Al5CoSc3 in Amm2, neutral Al monovacancy (VAl) (6-fold site), 36-atom simulation cell, with respect to the elemental phases by hybrid DFT (HSE06) (remark: doubtful: it includes the strain energy of another functional's geometry) -> energy of formation 2.42 eV
La2O2Zn in I4/mmm, neutral interstitial La (La_i), 25-atom simulation cell, with respect to the elemental phases by MACE-MPA-0 (machine-learned potential) -> energy of formation 2.97 eV
YLuTa2O8 in C2, neutral O vacancy (site 4 of 4), 24-atom cell, from the pure elements by MACE-MPA-0 (machine-learned potential) -> energy of formation 6.19 eV
CaLa3Te4 in P63/mmc, neutral La interstitial, 64-atom cell, from the pure elements by hybrid DFT (HSE06) (remark: doubtful: it includes the strain energy of another functional's geometry) -> energy of formation 2.31 eV
AuLa2Rh2 in P4/mbm, neutral Au monovacancy (VAu), 30-atom simulation cell, with respect to the elemental phases by hybrid DFT (HSE06) (remark: doubtful: it includes the strain energy of another functional's geometry) -> energy of formation 1.89 eV
CGeSiSn in Pm, neutral Sn monovacancy (VSn) (site 2 of 2), 32-atom simulation cell, with respect to the elemental phases by DFT (r2SCAN) -> energy of formation 0.51 eV
As3In5S3 in Pm, neutral As monovacancy (VAs) (site 2 of 2), 33-atom simulation cell, with respect to the elemental phases by DFT (LDA) (remark: doubtful: it includes the strain energy of another functional's geometry) -> energy of formation 2.53 eV
AuCu5Sn4 in P1, neutral Sn vacancy (site 2 of 4), 30-atom cell, from the pure elements by r2SCAN+SOC (remark: doubtful: it includes the strain energy of another functional's geometry) -> energy of formation -0.29 eV
Ag2HgI4 in I-4, neutral Hg-on-Ag antisite (site 1 of 2), 35-atom cell, from the pure elements by DFT-PBEsol (remark: doubtful) -> energy of formation 0.71 eV
Mg4Pt2PdAg in R-3m, neutral Pd-on-Mg antisite (14-fold site), 32-atom cell, from the pure elements by hybrid DFT (HSE06) (remark: doubtful: it includes the strain energy of another functional's geometry) -> energy of formation 0.82 eV
Mg3PtSi2Y3 in P-62m, neutral Y-on-Mg antisite (YMg), 27-atom simulation cell, with respect to the elemental phases by DFT (r2SCAN) -> energy of formation 0.41 eV
AgGa8Mg2 in P4/mmm, neutral Ga-on-Mg antisite (GaMg), 33-atom simulation cell, with respect to the elemental phases by hybrid DFT (HSE06) (remark: doubtful: it includes the strain energy of another functional's geometry) -> energy of formation 0.60 eV
PtS6SnTi in Cm, neutral interstitial Ti (Ti_i), 27-atom simulation cell, with respect to the elemental phases by DFT (r2SCAN) (remark: doubtful: it includes the strain energy of another functional's geometry) -> energy of formation -1.85 eV
B2Ir3 in Fdd2, neutral He interstitial defect (He_i), 30-atom simulation cell, Ir-rich chemical potentials by DFT (LDA) (remark: doubtful: it includes the strain energy of another functional's geometry) -> energy of formation 3.38 eV
BaGaS4Sb in P2_1/m, neutral S monovacancy (VS) (site 2 of 3), 28-atom simulation cell, with respect to the elemental phases by DFT-PBEsol -> energy of formation 1.74 eV
TiNbWN3 in P3m1, neutral N vacancy (next to 3 Nb and 3 W), 24-atom cell, from the pure elements by BEEF-vdW -> energy of formation 3.32 eV